{"compound": "NaNi4(PO4)3", "space_group": "Pnnm, #58", "method": "r2SCAN+U shifted to the HSE06 gap", "long-wavelength refractive index": 1.70, "high-frequency dielectric constant": 2.88, "optical constant n at 589 nm": 1.72, "Δn (long-wavelength limit)": 0.017, "Δn at 589 nm": 0.018, "Abbe no.": 48}
{"compound": "Cs2Gd2Se3S", "space_group": "P3m1, #156", "method": "r2SCAN+rVV10 shifted to the HSE06 gap", "long-wavelength refractive index": 2.28, "high-frequency dielectric constant": 5.21, "optical constant n at 589 nm": 2.43, "Δn (long-wavelength limit)": 0.074, "Δn at 589 nm": 0.110, "E_onset (direct absorption, α = 1/μm) [eV]": 3.17}
{"compound": "Tl4ThSe4", "space_group": "C2/m, #12", "method": "r2SCAN+rVV10 shifted to the HSE06 gap", "long-wavelength refractive index": 3.00, "high-frequency dielectric constant": 9.00, "optical constant n at 589 nm": 3.56, "Δn (long-wavelength limit)": 0.055, "Δn at 589 nm": 0.303, "E_onset (direct absorption, α = 1/μm) [eV]": 2.07}
{"compound": "LaHS", "space_group": "P63/mmc", "method": "r2SCAN shifted to the HSE06 gap", "long-wavelength refractive index": 2.53, "high-frequency dielectric constant": 6.38, "optical constant n at 589 nm": 2.66, "Δn (long-wavelength limit)": 0.061, "Δn at 589 nm": 0.062, "Abbe no.": 15}
{"compound": "Ba2CuO2F", "space_group": "R-3m", "method": "r2SCAN shifted to the HSE06 gap", "long-wavelength refractive index": 1.82, "high-frequency dielectric constant": 3.31, "optical constant n at 589 nm": 1.87, "Δn (long-wavelength limit)": 0.077, "Δn at 589 nm": 0.095, "Abbe no.": 21}
{"compound": "Ba2ScUS6", "space_group": "P2_1/c, #14", "method": "r2SCAN+rVV10 shifted to the HSE06 gap", "long-wavelength refractive index": 2.49, "high-frequency dielectric constant": 6.18, "optical constant n at 589 nm": 2.69, "Δn (long-wavelength limit)": 0.009, "Δn at 589 nm": 0.009, "E_onset (direct absorption, α = 1/μm) [eV]": 2.87}
{"compound": "GdTa6Cl18", "space_group": "R-3, #148", "method": "r2SCAN+rVV10 shifted to the HSE06 gap", "long-wavelength refractive index": 2.32, "high-frequency dielectric constant": 5.39, "optical constant n at 589 nm": 1.74, "Δn (long-wavelength limit)": 0.001, "Δn at 589 nm": 0.097, "E_onset (direct absorption, α = 1/μm) [eV]": 1.84}
{"compound": "Mn2Br3Cl", "space_group": "C2/m", "method": "r2SCAN+U+rVV10 shifted to the HSE06 gap", "long-wavelength refractive index": 1.91, "high-frequency dielectric constant": 3.67, "optical constant n at 589 nm": 1.96, "Δn (long-wavelength limit)": 0.044, "Δn at 589 nm": 0.049, "Abbe no.": 32}
{"compound": "Na4AgBr5", "space_group": "R-3m", "method": "r2SCAN+rVV10 shifted to the HSE06 gap", "long-wavelength refractive index": 1.78, "high-frequency dielectric constant": 3.15, "optical constant n at 589 nm": 1.81, "Δn (long-wavelength limit)": 0.008, "Δn at 589 nm": 0.010, "Abbe no.": 33}
{"compound": "NiSnCl6", "space_group": "P-31c, #163", "method": "r2SCAN+U+rVV10 shifted to the HSE06 gap", "long-wavelength refractive index": 1.89, "high-frequency dielectric constant": 3.59, "optical constant n at 589 nm": 1.94, "Δn (long-wavelength limit)": 0.037, "Δn at 589 nm": 0.041, "Abbe no.": 28}
{"compound": "HgSeCl", "space_group": "P-1, #2", "method": "r2SCAN+rVV10 shifted to the HSE06 gap", "long-wavelength refractive index": 2.52, "high-frequency dielectric constant": 6.34, "optical constant n at 589 nm": 2.70, "Δn (long-wavelength limit)": 0.504, "Δn at 589 nm": 0.584, "E_onset (direct absorption, α = 1/μm) [eV]": 1.60}
{"compound": "Sb4O7", "space_group": "P-1, #2", "method": "r2SCAN shifted to the HSE06 gap", "long-wavelength refractive index": 2.16, "high-frequency dielectric constant": 4.67, "optical constant n at 589 nm": 2.24, "Δn (long-wavelength limit)": 0.082, "Δn at 589 nm": 0.094, "Abbe no.": 20}
{"compound": "BaCa2F6", "space_group": "C2/m, #12", "method": "r2SCAN shifted to the HSE06 gap", "long-wavelength refractive index": 1.41, "high-frequency dielectric constant": 1.98, "optical constant n at 589 nm": 1.41, "Δn (long-wavelength limit)": 0.007, "Δn at 589 nm": 0.007, "Abbe no.": 92}
{"compound": "YSiBO5", "space_group": "P3_1, #144", "method": "r2SCAN shifted to the HSE06 gap", "long-wavelength refractive index": 1.74, "high-frequency dielectric constant": 3.04, "optical constant n at 589 nm": 1.76, "Δn (long-wavelength limit)": 0.014, "Δn at 589 nm": 0.015, "Abbe no.": 71}
{"compound": "LiHgPO4", "space_group": "P-42_1m, #113", "method": "r2SCAN shifted to the HSE06 gap", "long-wavelength refractive index": 1.78, "high-frequency dielectric constant": 3.18, "optical constant n at 589 nm": 1.81, "Δn (long-wavelength limit)": 0.078, "Δn at 589 nm": 0.089, "Abbe no.": 39}
{"compound": "CsInNpBr6", "space_group": "P312, #149", "method": "r2SCAN+rVV10 shifted to the HSE06 gap", "long-wavelength refractive index": 1.91, "high-frequency dielectric constant": 3.63, "optical constant n at 589 nm": 1.28, "Δn (long-wavelength limit)": 0.145, "Δn at 589 nm": 0.975, "E_onset (direct absorption, α = 1/μm) [eV]": 1.89}